Simulation summary

Task: estimate the DFT (r2SCAN) result for a self-supporting film (orientation (100), thickness 1.29 nm) of NiAl [Pm-3m] (9 atomic layers, both faces Al-terminated, with 6.1 H atoms/nm² adsorbed in an ordered layer on the top face, 300 K, current along [011]) (remark: not checked against measurements).
Answer: ballistic-limit G/W 14.7 G₀/nm, ballistic conductance normalised to cross-sectional area 0.882 ×10¹⁵ S/m², area-normalized ballistic conductance relative to bulk 0.857, relative conductivity σ/σ_bulk (constant-τ approximation, same τ for both) 0.762 and ballistic conductance normalised by that of the bare film for the same transport direction 0.932